aqueous cleavage of the Si-N bond of Si(OH)3-NHSiH3 (a cluster model of silicon nitride) by water (helped by acetic acid), microsolvated by 3 extra waters, 1 mol/L etchant, associative route | ωB97M-V/C-PCM//B3LYP-D4 (remark: this method missed its lab check) | relative Gibbs energy of the pre-reactive complex (25 °C, separated reactants as zero): 14.6 kJ/mol | G(TS1) − G(separated reactants) for Si–O formation at 25 °C: 51.7 kJ/mol | Gibbs free energy of the first intermediate (adduct) relative to the separated reactants at 25 °C: 31.3 kJ/mol | ΔG(IM2) relative to isolated reactants (adduct, T = 25 °C): 22.1 kJ/mol | Gibbs free energy of TS3 (Si-N bond cleavage) relative to the separated reactants at 25 °C: 25.3 kJ/mol | relative Gibbs energy of the post-reaction complex (25 °C, separated reactants as zero): -16.8 kJ/mol